formula; space group; system; method; remark; result
Cs2Ag2TiTe4; No. 132; -; LDA; doubtful: it includes the strain energy of another functional's geometry; formation energy -0.7 eV per atom
TiW2N3; No. 139; -; r²SCAN; -; formation energy -0.6 eV per atom
HfZrN2; No. 129; shear strain of +1.2% between the [100] and [001] directions; PBEsol; -; "mean distance to the nearest neighbour 2.234 Å; shortest distance from Zr to its first shell of neighbours 2.263 Å; longest distance from Zr to its first shell of neighbours 2.301 Å"
Mg3MnZn2O6; No. 156; 0% unlike-species pairs, P3m1 ordering; PBEsol; -; theoretical band gap 0.0 eV